r²SCAN predicts that tetragonal BiIr2TaScSb in #82 has an E_f of -0.73 eV per atom.

r²SCAN predicts that hexagonal BeTiB in #194 has an E_f of -0.59 eV per atom.

HSE06+D3 gives tetragonal CuSi2BP4 in #121 an E_f of -0.29 eV per atom.

r²SCAN gives LiThAgAs2 in P3m1 an E_f of -0.97 eV per atom.

r2SCAN+rVV10 gives Na2PdH4 in P4/mmm an E_f of -0.31 eV per atom.

r²SCAN gives cubic SnFeW in #216 an E_f of 0.33 eV per atom.

r²SCAN gives cubic W3BaNaRb3O12 in #206 an E_f of -2.48 eV per atom.

r2SCAN+U predicts that monoclinic V2TiO7 in #14 has an E_f of -2.59 eV per atom.

r2SCAN+rVV10 gives NaSc3S4 in R-3m an E_f of -2.09 eV per atom.

HSE06+D3 predicts that monoclinic SnONH in #12 has an E_f of -0.75 eV per atom.

r²SCAN gives hexagonal Cu3GeTe2 in #194 an E_f of 0.04 eV per atom.

r²SCAN predicts that LaGaN2 in P4/nmm has an E_f of -0.96 eV per atom.

GGA-PBEsol gives tetragonal ScSiSe in #129 an E_f of -1.11 eV per atom.

r²SCAN predicts that monoclinic MgAg2F8 in #14 has an E_f of -1.88 eV per atom.

When HgBr2 (Cmc21) is measured, the formation enthalpy is -40.6 kcal/mol (298 K). r²SCAN predicts that HgBr2 in I4/mmm has an E_f of -0.45 eV per atom.

r2SCAN+rVV10 predicts that monoclinic IrRhSe3 in #14 has an E_f of -0.43 eV per atom.

r²SCAN predicts that trigonal Zr2SrN3 in #164 has an E_f of -1.70 eV per atom.

r2SCAN+rVV10 gives hexagonal AlTaB4 in #191 an E_f of -0.39 eV per atom.

r²SCAN gives monoclinic Ti2GaNi4Li5O12 in #5 an E_f of -2.16 eV per atom.

r²SCAN gives YMg7Zr2 in P-6m2 an E_f of 0.07 eV per atom.

r2SCAN+rVV10 gives tetragonal BeMgSe2 in #115 an E_f of -1.12 eV per atom.

r²SCAN predicts that monoclinic V4CdO11 in #12 has an E_f of -2.36 eV per atom.

r²SCAN predicts that Li4CuZnSi2 in I-42d has an E_f of -0.30 eV per atom.

r²SCAN predicts that tetragonal YB2C2 in #127 has an E_f of -0.54 eV per atom.

r²SCAN gives tetragonal BaSb2 in #139 an E_f of -0.76 eV per atom.

r²SCAN gives rutile-type tantalum dioxide an E_f of -2.81 eV per atom.

r²SCAN predicts that rhombohedral Sc6TeO12 in #148 has an E_f of -3.35 eV per atom.

HSE06+D3 predicts that ZrTi3O8 in I-42d has an E_f of -3.27 eV per atom.

r2SCAN+rVV10 gives Th2SBr2 in R-3m an E_f of -1.84 eV per atom.

r2SCAN+rVV10 gives cubic AgRh4P12 in #204 an E_f of -0.55 eV per atom.

r²SCAN predicts that tetragonal In4Nb5Ca in #123 has an E_f of -0.15 eV per atom.

DFT-LDA gives rhombohedral PdMgF6 in #148 an E_f of -2.34 eV per atom.